* Sr3Er2UAs6 [C2/m]: r²SCAN+rVV10 nearest-neighbour U–As distance 2.78 Å, nearest-neighbour Er–As distance 2.89 Å, nearest-neighbour Sr–As distance 3.10 Å
* K3CuCl5 [I422]: r²SCAN+U+rVV10 nearest-neighbour Cu–Cl distance 2.23 Å, nearest-neighbour K–Cl distance 3.09 Å
* TaRh2Ir [P4/mmm]: r2SCAN smallest rhodium–rhodium separation d_min 2.73 Å, nearest-neighbour Ta–Ir distance 2.73 Å
* NaLi2TiF8 [P2/m]: r2SCAN nearest-neighbour Ti–F distance 1.87 Å, smallest fluorine–fluorine separation d_min 1.93 Å, nearest-neighbour Li–F distance 2.00 Å, nearest-neighbour Na–F distance 2.29 Å
* PbMgS2 [R-3m]: r2SCAN nearest-neighbour Mg–S distance 2.67 Å, nearest-neighbour Pb–S distance 2.96 Å
* Sr2MgPt [Cmcm]: r2SCAN nearest-neighbour Mg–Pt distance 2.64 Å, nearest-neighbour Sr–Pt distance 3.20 Å
* Ba3FeSb2O6 [C2/m]: r²SCAN+U nearest-neighbour Sb–O distance 2.01 Å, nearest-neighbour Fe–O distance 2.05 Å, nearest-neighbour Ba–O distance 2.79 Å
* Li7NpO6 [R3]: r2SCAN nearest-neighbour Li–O distance 1.86 Å, nearest-neighbour Np–O distance 2.13 Å